[RPBE//r2SCAN+rVV10] otherwise clean GaAs(001)-β2(2×4), reaction C(CH3)3* → H* + CH2C(CH3)2(g) (β-hydride elimination; the group's β H atom goes to the As atom that bore the alkyl) at the two atoms of one dimer (As-C(CH3)3 and bare As), the dimer is a top one, 2.55 nm² cell (remark: not checked against measurements; a higher saddle may lie on the way; a lower path may exist; other bonds change too; the saddle covers only part of the step; the surface rearranged as it relaxed): activation barrier = 1.28 eV, reverse barrier (from the adsorbed products) = 0.46 eV
[RPBE] interstitial C at the coincidence interface of Al-terminated θ-CuAl2(001) with TiN(001), one solute atom per 0.72 nm², with TiN strained 0.3% and 0.3% to fit a 1:4 surface-cell match at 0° rotation (remark: the same calculation in r2SCAN missed its lab check; an idealized interface, with no sites tried inside the TiN): Rice-Wang change in the work of separation per solute atom (negative if embrittling) (solute on the CuAl2 fracture surface) = 0.05 eV
[r2SCAN+rVV10 on rescaled rev-vdW-DF2 geometries] Ru/Si-terminated RuSi(110) (CsCl structure) with one Si atom at a depth of 2.1 Å replaced by Nb (remark: the same calculation in rev-vdW-DF2 missed its lab check on pure metals): substitution energy (Nb taken from solid Nb, Si returned to solid Si) = 0.20 eV, segregation energy (from the like site 4.2 Å deep, negative if this site is favored) = -0.37 eV
[RPBE//rev-vdW-DF2] elimination of one N(CH3)2 ligand from surface-bound Al(N(CH3)2)2(cyclopentadienyl), leaving Al(N(CH3)2)(cyclopentadienyl)* and N(CH3)2* on the Al-terminated (100) face of NiAl: energy of the transition state relative to the gas-phase reactant = -1.21 eV
[BEEF-vdW on rev-vdW-DF2 geometries] bare tetragonal SrTiO3(001), TiO2-ended, ordered monolayer of the thiol C10H5F17S (R-SH → RS* + H*, R = 1H,1H,2H,2H-perfluorodecyl, H* on a surface anion), areal density 1.65 nm⁻², 1-molecule supercell (remark: not checked against measurements): reaction energy per molecule (from the uncoated surface and the gas, negative if favourable) = -1.87 eV
[harmonic transition-state theory on r2SCAN+rVV10//rev-vdW-DF2] elementary step *Ti(CH3)Cl3 → *Ti(CH2)Cl3 + *H on the Si/Ti-terminated (131) facet of TiSi2 (C54 structure, a < b < c) (remark: the same calculation in rev-vdW-DF2 missed its lab check on barriers; a lower path, on which other bonds change too, may exist; it probably has a faster way to split): log10 of the forward rate constant in s⁻¹ (200 °C) = 0.3, log10 of the forward rate constant in s⁻¹ (300 °C) = 2.6, log10 of the forward rate constant in s⁻¹ (400 °C) = 4.2, log10 of the backward rate constant in s⁻¹ (300 °C, per site at unit coverages) = -1.5, log10 of the reaction probability per collision from the gas (300 °C) = 0.0
[ωB97M-V/C-PCM//B3LYP-D4] Si–O bond cleavage in Si(OH)3-OH by H2O in the aqueous phase, cluster-continuum, 1 added explicit waters, pure H2O, addition–elimination via an adduct (remark: this method missed its lab check): Gibbs energy of the reactant complex relative to the separated reactants (25 °C) = 11.5 kJ/mol, Gibbs energy of the first transition state relative to the separated reactants (Si-O forms, 25 °C) = 62.7 kJ/mol, Gibbs energy of the intermediate relative to the separated reactants (adduct, 25 °C) = 62.8 kJ/mol, Gibbs energy of the second transition state relative to the separated reactants (Si-O breaks and 2 H transfers, 25 °C) = 108.1 kJ/mol, Gibbs energy of the product complex relative to the separated reactants (25 °C) = 11.7 kJ/mol
[r2SCAN molecular dynamics] Si0.5Ge0.5(100):OH,H with OH at the Si and H at the Ge of each dimer, alternating sides of the row, recoil ejection of GeH from the surface, one trajectory at 0 K in a 1.22 nm² cell, GeH recoiling as a unit along the outward normal with 8.597 eV, with 3 Ge-Si bonds to the surface and Ge 2.14 Å under the highest atom, departing fragment: kicked atoms with clinging ligands, less any broken away: force pulling the departing fragment back (at 11.8 fs) = 3.33 eV/Å, force pulling the departing fragment back (at 23.8 fs) = 4.34 eV/Å, force pulling the departing fragment back (at 37.3 fs) = 3.97 eV/Å, force pulling the departing fragment back (at 56.15 fs) = 2.32 eV/Å, force pulling the departing fragment back (at 81.43 fs) = 1.54 eV/Å, force pulling the departing fragment back (at 112.32 fs) = 0.70 eV/Å